At the r2SCAN level, Sc2BeZn (space group #225) shows an enthalpy of formation of -0.22 eV per atom.